Computed values

Task: estimate the r2SCAN+rVV10 result for SrSn2 in Cmcm.
Answer: net magnetic moment 0.0 μB per atom

Q: What does r2SCAN+rVV10 give for rhombohedral As1 Ba1 Te1 Th1 in R3m?
A: The width of the hyperbolic range of photon energy is 0.00 eV, the chroma C* is 10, the lightness L* is 59, the redness a* is -9, the yellowness b* is -3 and the least plasma energy over polarisations is 2.94 eV.

Task: estimate the Boltzmann transport at a constant relaxation time (r2SCAN's bands fitted to HSE06's, with spin-orbit coupling) result for rhombohedral Au3 K3 Sb2 in R-3m (temperature: 600, bands: hse06, doping: 20).
Answer: Seebeck coefficient with 10²⁰ electrons per cm³ at 600 K from the bands alone -136 μV/K, conductivity mass with 10²⁰ electrons per cm³ at 600 K 0.28 mₑ, complexity factor with 10²⁰ electrons per cm³ at 600 K 2.9, peak power factor with electrons at 600 K for 10 fs 27.1 μW/(cm K²), peak power factor with electrons at 600 K for 10 fs along the best axis 32.8 μW/(cm K²) and ratio of the best axis's peak power factor with electrons at 600 K to the worst axis's at that doping 2.5

Q: What does r²SCAN give for CeSbN in P4/nmm?
A: The formation energy is -1.3 eV per atom.

Q: What does r2SCAN+rVV10 give for tetragonal F5 Rb1 Sn2 in I4/mmm?
A: The net magnetic moment is 0.0 μB per atom.

Task: estimate the r2SCAN+rVV10 result for Cs3LiAg2Te3 in Cmcm.
Answer: net magnetic moment 0.0 μB per atom

Task: estimate the HSE06 result for hexagonal F1 Lu1 S1 in P63/mmc.
Answer: theoretical least direct gap 4.55 eV

Task: estimate the r²SCAN result for cubic As1 O6 Sc1 Sr2 in Fm-3m.
Answer: static dielectric constant 23

Task: estimate the r²SCAN result for Cs2Pb2ClF5 in P4mm.
Answer: volume 25 Å³ per atom

Task: estimate the r²SCAN result for rhombohedral Cu3 K1 Na2 Sb2 in R-3m.
Answer: volume 24 Å³ per atom

Q: What does optB86b-vdW give for baddeleyite-type niobium(V) oxynitride?
A: The net magnetic moment is 0.0 μB per atom.

Q: What does r²SCAN give for tetragonal Br1 Cd4 Cs2 Rh2 in P4/mmm?
A: The density is 6.09 g/cm³, the energy above competing phases is 87 meV/atom, the cohesive energy is 2.48 eV/atom and the states at Fermi level is 0.40 per eV per atom.

Q: What does r²SCAN give for tetragonal Hf3 Ir1 in I-42m?
A: The Fermi velocity is 1.56 10⁵ m/s.

Task: estimate the GGA-PBEsol result for Y3CS2 in P-3m1.
Answer: density 4.99 g/cm³ and states at Fermi level 0.24 per eV per atom

Q: What does GGA-PBEsol give for orthorhombic Cu1 P3 Si2 in Imm2?
A: The rise of pressure for each kelvin at fixed volume and 300 K by PBEsol is 1.34 MPa/K.

Q: What does HSE06 give for orthorhombic Br2 O2 Pb3 in Pnma?
A: The theoretical band gap is 3.2 eV.

Task: estimate the r²SCAN result for MnCoAs in Pnma.
Answer: net magnetic moment 1.0 μB per atom

Task: estimate the PBEsol, at 300 K with vibrations result for orthorhombic B6 Gd1 Mn1 Ni1 in Imm2.
Answer: volume at 300 K with vibrations by PBEsol 8.97 Å³ per atom

Task: estimate the r²SCAN result for cubic Lu2Sn2O7 (lutetium stannate) in Fd-3m.
Answer: density-of-states mass of the electrons 0.34 mₑ, electron mass in the lightest direction 0.34 mₑ, electron mass in the heaviest direction 0.34 mₑ, electrons' distance to the next band at their edge 2.09 eV, density-of-states mass of the holes 4.76 mₑ and hole mass in the lightest direction 1.91 mₑ

Task: estimate the r²SCAN result for orthorhombic PdO2 (palladium(IV) oxide) in Pnnm.
Answer: density 7.33 g/cm³, energy above competing phases -19 meV/atom and cohesive energy 3.71 eV/atom
Experiment gives PdO2 (rutile, P42/mnm) a density of 7.44 g/cm³ (powder, pycnometric).

Q: What does r²SCAN give for monoclinic Cr1 La2 O6 in C2/c?
A: The share of the lattice thermal conductivity that is tunnelling between modes at 300 K by the Boltzmann equation in r2SCAN is 19 %, the ratio of the lattice thermal conductivity in r2SCAN at 300 K in the best direction to that in the worst is 1.9, the lattice thermal conductivity in r2SCAN at 300 K in the worst direction is 1.33 W/(m K), the mean width of the phonons, as a share of their frequency, in r2SCAN at 300 K is 4.2 %, the lattice thermal conductivity in its best direction at 300 K by the Boltzmann equation in r2SCAN is 2.55 W/(m K) and the free path beyond which half of the heat is carried at 300 K by the Boltzmann equation in r2SCAN is 9.2 nm.

Q: What does r2SCAN+rVV10 give for orthorhombic C4 Rh1 Sc3 in Immm?
A: The density is 5.16 g/cm³, the energy above competing phases is -35 meV/atom, the cohesive energy is 6.80 eV/atom and the states at Fermi level is 0.30 per eV per atom.

Task: estimate the r²SCAN result for ScZrF7 in Amm2.
Answer: density 3.17 g/cm³ and cohesive energy 5.85 eV/atom

Task: estimate the r2SCAN+rVV10 result for monoclinic O1 Pb2 Se1 in P21/m.
Answer: density 8.70 g/cm³ and cohesive energy 3.82 eV/atom

Q: What does r²SCAN give for tetragonal Ba4 Hf3 O12 Po1 in I4/m?
A: The electron mass in the lightest direction is 0.38 mₑ, the density-of-states mass of the electrons is 1.42 mₑ, the electrons' distance to the next band at their edge is 0.50 eV, the electrons' least distance to the next band, among the states near their edge is 0.43 eV, the distance from the electrons' edge to the other spin's is 0.00 eV and the hole mass in the lightest direction is 0.47 mₑ.

Q: What does r2SCAN+rVV10 give for trigonal Na1 Sb1 Sn1 Te3 in P3m1?
A: The net magnetic moment is 0.0 μB per atom.

Task: estimate the r²SCAN result for monoclinic Al7 Cu7 Pt2 in C2/m.
Answer: root-mean-square Fermi velocity 7.00 10⁵ m/s

Task: estimate the an optimally tuned hybrid result for K2Si2O5 in C2/c.
Answer: theoretical band gap 8.2 eV

Task: estimate the at 1064 nm, r2SCAN carried to HSE06's gap by Miller's rule result for trigonal Ga1 O6 Te1 Y1 in P312 (wavelength: 1064).
Answer: phase-matched effective d at 1064 nm in the best direction 0.80 pm/V, phase-matched d²/n³ at 1064 nm 0.099 pm²/V², powder's d at 1064 nm 0.70 pm/V and largest d for like polarisations at 1064 nm 1.02 pm/V

Q: What does r²SCAN give for monoclinic Ca1 O4 Zn3 in Pm?
A: The density is 4.79 g/cm³, the energy above competing phases is 85 meV/atom and the cohesive energy is 4.18 eV/atom.

Task: estimate the a learned potential, quasi-harmonic to first order, on a structure that the potential relaxed and DFT didn't result for Sr2MgNi3N3 in Amm2.
Answer: mean linear thermal expansion at 300 K by a learned potential 8.3 10⁻⁶/K, mean linear thermal expansion from 300 to 1000 K by a learned potential 9.5 10⁻⁶/K, mean Grüneisen parameter at 300 K by a learned potential 1.00, thermal pressure coefficient at 300 K by a learned potential 2.10 MPa/K, thermal expansion along a at 300 K by a learned potential 1.0 10⁻⁶/K and thermal expansion along b at 300 K by a learned potential 13.0 10⁻⁶/K

Task: estimate the r²SCAN result for orthorhombic Na2W2O7 (disodium ditungstate) in Cmce.
Answer: net magnetic moment 0.0 μB per atom